Crystal, System, Method, Remark, Result
β-Si3N4(0001) with respective NH2 and NH surface densities of 6.0 and 6.0 nm⁻², "reaction N-H* + SiH3Cl → N-SiH3* + HCl (first ligand exchange), computational cell spanning 1.50 nm^2", rev-vdW-DF2//r²SCAN+rVV10, not checked against measurements, "reactant E_ad (negative for exothermic adsorption) -0.41 eV; final-state energy with the by-product desorbed, referenced to the isolated reactants 0.18 eV; reaction energy ΔE from non-interacting reactants to adsorbed products, desorption not included -0.05 eV; desorption energy of the gaseous byproduct 0.23 eV"
decomposition of adsorbed CH2NH2 to adsorbed CH2 and adsorbed NH2 on Co/Si-terminated CoSi2(110), -, harmonic transition-state theory on RPBE//rev-vdW-DF2, -, "200 °C forward rate constant, log10(k/s⁻¹) 3.2; 300 °C forward rate constant, log10(k/s⁻¹) 5.1; 400 °C forward rate constant, log10(k/s⁻¹) 6.4; 300 °C reverse rate constant per site at unit coverages, log10(k/s⁻¹) -3.3"